DFT results

When Ir-193 Mossbauer data on Ti6IrSb in Pm-3 is calculated with r²SCAN, the isomer shift against Ir metal (Ir) is 1.69 mm/s.

When Ni3Si in P63/mmc is calculated with r²SCAN, the energy of formation is -0.41 eV per atom. When Ni3Si (Pm-3m) is measured, the formation enthalpy is -149.1 kJ/mol, or -0.3863 eV/atom (298 K).

When C12H14N2O7S in P-1 is calculated with r²SCAN+rVV10, the volume is 9.2 Å³ per atom.

We ran r²SCAN+rVV10 on SbSBr in Pnma and found that its band centre from the valence band top (filled shells, Br 4p) is -1.98 eV.

When KBr2Cl6 in C2/c is calculated with r²SCAN+rVV10, the net moment is 0.11 μB per atom.

When IrPtGe2 in P21/m is calculated with r²SCAN, the energy of formation is -0.45 eV per atom.

When BaTa5O8 in P4/m is calculated with r²SCAN, the mean Bader basin volume (Ba) is 22.1 Å³, the mean Bader basin volume (Ta) is 11.9 Å³ and the mean Bader basin volume (O) is 12.3 Å³.

When YSc2Al6 in P6/mmm is calculated with r²SCAN, the mean interband ε2 from 800 to 2500 nm is 26.

We ran r²SCAN on LuNiSi3 in Cmmm and found that its colour CIELAB (L*) is 76, its colour CIELAB (a*) is 0.00, its colour CIELAB (b*) is 0.00 and its colour CIELAB (C*) is 0.00.

We ran r²SCAN+rVV10 on CrTeBr in P3m1 and found that its electron mass (in the ab plane) is 1.2 m_e and its electron mass (along c) is 1.1 m_e.

We ran r²SCAN on SrAl(PO4)2 in P-3m1 and found that its colour CIELAB (L*) is 21, its colour CIELAB (a*) is -1, its colour CIELAB (b*) is 6 and its colour CIELAB (C*) is 7.

We ran r²SCAN on NaAlSe2 in C2/c and found that its mean Bader basin volume (Na) is 10.5 Å³, its mean Bader basin volume (Al) is 6.1 Å³ and its mean Bader basin volume (Se) is 41.7 Å³.

We ran r²SCAN shifted to the HSE06 gap on Ca2YbSbO6 in Pc and found that its refractive index at long wavelengths is 1.77, its electronic permittivity is 3.15, its refractive index at 589 nm is 1.79, its birefringence at long wavelengths is 0.028, its birefringence at 589 nm is 0.029 and its Abbe number is 64.

When Y4Pd2In5 in P2/m is calculated with r²SCAN, the resistivity times mean free path along worst axis is 28.4 ×10⁻¹⁶ Ω m².

When AlSiPo in R-3m is calculated with r²SCAN+rVV10 shifted to the HSE06 gap, the refractive index at long wavelengths is 3.10, the electronic permittivity is 9.58, the refractive index at 589 nm is 3.58, the birefringence at long wavelengths is 0.186, the birefringence at 589 nm is 0.223 and the onset of direct absorption at 1 per μm is 2.19 eV.

When Cs2NaBi in Cmcm is calculated with r²SCAN+rVV10, the electron density of states mass is 0.16 m_e, the effective density of conduction states at 300 K is 1.6e+18 per cm³, the distance to the next conduction band is 0.81 eV, the hole mass is 3.0 m_e, the hole density of states mass is 7.8 m_e and the effective density of valence states at 300 K is 5.5e+20 per cm³.

When RbBi(SO4)2 in R-3 is calculated with r²SCAN, the mean Bader basin volume (Rb) is 26.1 Å³, the mean Bader basin volume (Bi) is 17.7 Å³, the mean Bader basin volume (S) is 3.6 Å³ and the mean Bader basin volume (O) is 16.7 Å³.

We ran r²SCAN+rVV10 on Sr3CaRh in C2221 and found that its volume is 41.4 Å³ per atom.

When C4H11N2O6P in P21 is calculated with r²SCAN+rVV10, the field gradient Vzz (P) is 3.84 ×10²¹ V/m² and the field gradient's asymmetry (P) is 0.26.

We ran r²SCAN on CoZn2Si in P63/mmc and found that its interband ε2 (3 eV) is 14 and its interband ε2 (5 eV) is 11.

When ZrTeS in P3m1 is calculated with r²SCAN+rVV10, the band centre from the Fermi level (filled shells, S 3p) is -4.06 eV.

We ran r²SCAN+U shifted to the HSE06 gap on BaFe(PO4)F2 in P21/c and found that its refractive index at long wavelengths is 1.73, its electronic permittivity is 3.00, its refractive index at 589 nm is 1.77, its birefringence at long wavelengths is 0.085, its birefringence at 589 nm is 0.105 and its Abbe number is 28.

We ran r²SCAN on Sc2ZnSi in P21/m and found that its states at the Fermi level is 0.73 per eV per atom.

When Na2SeO3 in P21/c is calculated with r²SCAN, the mean Bader charge (Na) is 0.88 e, the mean Bader charge (Se) is 1.99 e and the mean Bader charge (O) is -1.25 e.